First-principles data

Crystal  Space group  System  Theory  Result
rhombohedral Al4NiPtRu2  R-3m  -  GGA-PBEsol  N(E) within ~0.2 eV of E_F 0.394 states/eV per atom; Hill-averaged shear modulus G_H 95.23 GPa; polycrystalline Young's modulus (Hill) 247.8 GPa; stiffness matrix element C11 354.1 GPa; stiffness matrix element C12 142.2 GPa; stiffness matrix element C13 125.7 GPa
orthorhombic CoLaGe2(001) surface  Cmcm  6.3 Å thin film  DFT-LDA  N(E) within ~0.2 eV of E_F 0.798 states/eV per atom
tetragonal CuAu5  P4/mmm  -  r2SCAN+SOC  N(E) within ~0.2 eV of E_F 0.265 states/eV per atom
Ga2Fe3  -  film, in (10-11) orientation,, thickness t ≈ 8 Å  GGA-PBEsol  N(E) within ~0.2 eV of E_F 0.873 states/eV per atom; spin polarization around the Fermi energy -36.67 %; largest local magnetic moment (spin contribution) 2.263 Bohr magnetons